Within rev-vdW-DF2//r²SCAN+rVV10, (cyclopentadienyl)tris(dimethylamido)hafnium adsorbed on a full inhibitor layer of isopropanol (bound by iPrOH → C3H7O* + ½ H2; 3.4 per nm²), less one molecule per cell, on Cu(111) (clean surface) (surface cell area 1.48 nm²) (remark: not checked against measurements) is found to have a molecular E_ads, negative for exothermic adsorption of -0.93 eV.
Within rev-vdW-DF2//r²SCAN+rVV10, dicarbonyl(cyclopentadienyl)cobalt adsorbed on a full inhibitor layer of (dimethylamino)trimethylsilane (bound by SiMe3(NMe2) + H* → SiC3H9* + C2H7N; 2.8 per nm²), less one molecule per cell, on a-SiO2 (4.1 OH/nm²) (surface cell area 1.45 nm²) (remark: not checked against measurements; one patch of a glass that a learned potential made; the slab has a lower form) is found to have a molecular E_ads, negative for exothermic adsorption of -0.59 eV.
H2O adsorbed on a full inhibitor layer of trimethoxy(phenyl)silane (bound by SiPh(OMe)3 + H* → SiC8H11O2* + CH4O; 2.5 per nm²) on a-HfO2 (6.7 OH/nm²) (surface cell area 1.19 nm²) was studied in optB88-vdW//r²SCAN+rVV10 (remark: r2SCAN+rVV10 missed its lab check on layers' densities and losses; one patch of a glass that a learned potential made), where its molecular E_ads, negative for exothermic adsorption equals -0.64 eV.
W(CO)6 adsorbed on a full inhibitor layer of aniline (bound by aniline → C6H6N* + ½ H2; 4.5 per nm²), less one molecule per cell, on bare TiN(100) (1.78 nm² cell) was studied in rev-vdW-DF2//r²SCAN+rVV10 (remark: not checked against measurements), where its molecular E_ads, negative for exothermic adsorption equals -0.49 eV.
Within r²SCAN+rVV10, bis(acetylacetonato)dioxomolybdenum adsorbed on a full inhibitor layer of bis(dimethylamino)dimethylsilane (bound by SiMe2(NMe2)2 → SiC4H12N* + C2H6N*; 1.3 per nm²), less one molecule per cell, on W(110) (clean surface) (surface cell area 1.48 nm²) (remark: not checked against measurements) is found to have a molecular E_ads, negative for exothermic adsorption of -6.12 eV.